{"formula": "the gas-phase reaction Sc(EtCp)3 → Sc(EtCp)2 + EtCp", "xc": "PBE0-D3(BJ)", "r_min(Sc–C), leaving ligand, reactant [Å]": 2.494, "longest Sc-C bond length to the leaving ligand in the reactant [Å]": 2.660, "total Mayer-Wiberg bond order to the leaving ligand": 0.97, "sum of Bader atomic charges over the leaving ligand in the reactant [e]": -0.61, "vertical electronic dissociation energy (unrelaxed fragments) [kJ mol⁻¹]": 397}